First-principles data

Formula, Symmetry, Case, Functional, Remark, Result, measured
C2Ge2TiV3, No. 156, "As incorporated on the Ge sublattice (6-fold site), substituted fraction x = 1/8", HISS, -, DOS within ~0.4 eV of EF 0.315 states/eV per atom, -
Ag2In3, No. 12, "(100) facet, slab thickness = 9.0 Å", HISS, -, computed E_gap 0.00 eV, -
ordered Zr0.25Ti0.75Zn2, No. 156, -, r2SCAN+D3(BJ), -, DOS within ~0.4 eV of EF 0.433 states/eV per atom; near-EF spin polarization -7.62 %; max. atomic spin moment ms 1.410 μB, -
AlBCu2Se4, No. 82, "(100) facet, slab thickness = 8.1 Å", r2SCAN, "doubtful: the cells may differ in a second way, such as a distortion that only some of them made, so their differences needn't come from the stated change", computed E_gap 1.36 eV, -
MoNb2V, No. 216, "(110) facet, slab thickness = 6.7 Å", HSE06, doubtful: it includes the strain energy of another functional's geometry, surface energy per unit area 2.61 J/m², -
AlF6NaTl2, No. 225, "(110) facet, slab thickness = 8.8 Å", r2SCAN, -, surface energy per unit area 0.39 J/m², -
CdS (cadmium sulphide), No. 8, -, HSE06, -, length of lattice vector a 7.221 Å; b 4.168 Å; cell length c 13.79 Å; ρ_calc 4.695 g/cm³; mean nearest-neighbor separation 2.550 Å; mean bond length at the Cd site for 4-fold coordination 2.551 Å, "CdS (hexagonal, P63mc): density = 4.82 g/cm³ (298 K)"
In8PAs6Sb, Cm, "neutral As vacancy (site 2 of 6), 32-atom cell, from the pure elements", r2SCAN, -, ΔEf 2.69 eV, -
Bi2GeS4, No. 166, "isolated sheet, 2-layer-thick film", HSE06, -, CBM effective mass 0.17 m_e, -
MnScBiFeO6, R3, -, r2SCAN, -, atomic volume 11.2 Å^3/atom, -
InBr3 (indium(III) bromide), No. 12, "isolated sheet, 3-layer-thick film", GW (G₀W₀@PBEsol), -, computed E_gap 4.76 eV, -
BaCdS2, No. 62, "Au incorporated on the Cd sublattice, substituted fraction x = 1/8", PBEsol, -, computed largest energy gap near the Fermi level 1.347 eV; computed highest occupied to lowest unoccupied eigenvalue gap 0.000 eV, -
BiCa2K2Sb, No. 99, "neutral vacant K site (next to 1 Sb), 24-site supercell", r2SCAN, -, maximum atomic displacement in the host lattice 0.187 Å, -
TaSnPtS6, Cm, "sheet, 2 layers", SOGGA, -, work function 5.21 eV, -
Rb2InBr5, P4/mmm, -, PBEsol, doubtful, directionally averaged hole effective mass (harmonic mean) 1.067 m_e, -
eta-carbide CCr3Nb3, -, "Mo incorporated on the Nb sublattice, substituted fraction x = 1/12", r2SCAN, -, substitutional energy 0.56 eV, -